Calculated properties

Crystal	Space group	Case	Method	Remark	Result
Co at the symmetric Σ9 (221)[1-10] tilt GB in Rh (fcc)	-	Rh-site substitution, solute areal density 2.31 nm⁻²	LDA + Landauer transport	the same calculation in r2SCAN missed its lab check on pure metals' clean boundaries; the functionals differ widely on the added resistance; what a magnetic solute adds depends strongly on the functional; may not be converged	additional specific resistance due to the solute 0.002 fΩ m²; Sharvin-corrected specific resistance 0.408 fΩ m²; ⟨R⟩, average electron reflection probability 47.8 %; specific Landauer conductance (per unit area) 1.172 ×10¹⁵ S/m²
reaction AlH3(N(CH3)3)* → AlH3* + N(CH3)3* on Al/Sc-terminated Al3Sc(111) precovered with 3.4 N(CH3)2 per nm²	-	1.16 nm² of surface per periodic cell	RPBE//rev-vdW-DF2	the layer rearranges into a higher form than its reference, and a lower one may exist; an adsorbed state may be short-lived; only an estimate, as no saddle converged; the reactant is unbound in this method, so this means little	intrinsic activation energy of the surface step, from the adsorbed reactant 0.27 eV
(10-10) face of α-quartz SiO$_2$ carrying 7.6 vicinal silanol groups per nm²	-	etch step (*O)3Si(OH) + HCl(g) → (*O)2SiCl(OH) + *OH (HCl breaking the Si-O back bond), computational cell spanning 1.31 nm² in the surface plane	transition-state theory on HSE06-D3(BJ)//r²SCAN+rVV10	r2SCAN+rVV10 missed its lab check on barriers	log10 of the rate of passage through the TS in s⁻¹ per free site from the gas-phase reactant at 1 Torr and 25 °C -29.7; log10 of the rate of passage through the TS in s⁻¹ per free site from the gas-phase reactant at 1 Torr and 250 °C -15.9; log10 of the rate of passage through the TS in s⁻¹ per free site from the gas-phase reactant at 1 Torr and 600 °C -8.5; log10 of the rate constant in s⁻¹ for reaction from the adsorbed state at 25 °C -26.1; log10 of the rate constant in s⁻¹ for reaction from the adsorbed state at 250 °C -9.6; log10 of the rate constant in s⁻¹ for reaction from the adsorbed state at 600 °C -0.8
ferroelectric orthorhombic HfO$_2$	-	F substituting for O next to F substituting for O (FO–FO), charge -1, spin 1/2, on the O site with 3 Hf at a mean 2.10 Å and the O site with 4 Hf at a mean 2.18 Å, about C1 symmetry, nucleus: Hf with 7 O at 2.03 to 2.27 Å, 5.87 Å from the atom with the most spin	HSE06 hybrid DFT	this charge is never the stable one; the electron may be partly the host's own	local spin population from Voronoi analysis 0.003 electrons; atomic d spin population ρ$_d$ (PAW sphere) 0.003 electrons
amorphous phase of In-Ga-Zn-O with 1:1:4 cation stoichiometry	-	O atom (bonded to 1 Ga and 3 Zn at 1.88 to 2.05 Å), pristine structure from quench run 6	r2SCAN meta-GGA	such values missed their lab check; a learned potential made the glass	oxygen-17 quadrupolar coupling C_Q 2.72 MHz; quadrupolar asymmetry parameter η$_Q$ 0.85
surface reaction H$_2$* + Br* ⟶ HBr* + H* over a tetragonal MoSi$_2$(110) slab with Mo–Si termination	-	-	rev-vdW-DF2	not checked against measurements	energy of reaction with all species adsorbed separately 1.39 eV
the reaction BH3* → BH2* + H* on Pt(111)	-	-	rev-vdW-DF2	not checked against measurements	energy of reaction with all species adsorbed separately -0.15 eV
Ru	P6$_3$/mmc, no. 194	freestanding 1.17-nm-thick (10-10)-oriented thin film, [1-210] transport at 300 K, ordered fluorine adlayer of 8.7 atoms per nm² on top of a slab of 10 atomic layers, each face cut at a plane of ruthenium 0.78 Å above the next plane	RPBE on rescaled r²SCAN geometries	not checked against measurements; functionals differ widely on its moments	ballistic conductance per width G/W at -0.2 eV relative to the Fermi level 18.6 G₀/nm; ballistic conductance per width G/W at -0.1 eV relative to the Fermi level 18.0 G₀/nm; ballistic conductance per width G/W at +0.1 eV relative to the Fermi level 18.0 G₀/nm; ballistic conductance per width G/W at +0.2 eV relative to the Fermi level 19.2 G₀/nm